First-principles data

1. B2AlAs3 in I-4m2: rSCAN volume 17 Å³ per atom
2. fluorite-type Ga2Au: r2SCAN meta-GGA (remark: without LO-TO splitting) highest zone-center phonon 148 cm⁻¹
3. ScInN2 in P4/mmm, +3.6% shear strain between [001] and [110]: DFT (PBEsol) calculated smallest direct gap 0.831 eV
4. sphalerite zinc telluride: DFT (PBEsol) lattice constant a 6.068 Å, density 5.737 g/cm³, mean distance to the nearest neighbour 2.628 Å, mean distance from Zn to its 4 nearest neighbours 2.628 Å; vs observed: a = 6.09 Å (zincblende, 300 K), density = 5645 kg/m³ (sphalerite)
5. Rh2CaP2 in I4/mmm: DFT (PBEsol) (remark: without LO-TO splitting) highest zone-center phonon 424 cm⁻¹
6. rock-salt BaS in Fm-3m, -1.5% biaxial strain in the (111) plane: r2SCAN meta-GGA lattice constant a 6.388 Å, density 4.319 g/cm³, mean distance to the nearest neighbour 3.194 Å, shortest distance from S to its first shell of neighbours 3.194 Å, longest distance from S to its first shell of neighbours 3.194 Å, strain normal to the (111) plane 1.347 %; vs observed: unstrained BaS (Fm-3m): density = 4.25 g/cm³; unstrained BaS (NaCl type, Fm-3m): a = 6.388 Å (294 K)
7. ordered Sn0.5Si0.5O2 in I-4, in the unit cell of GeSiO4: mBJ electron effective mass 0.75 electron masses
8. AlCu2Li in Fm-3m: DFT-LDA elastic constant C44 90.61 GPa, Poisson's ratio (Hill average) 0.301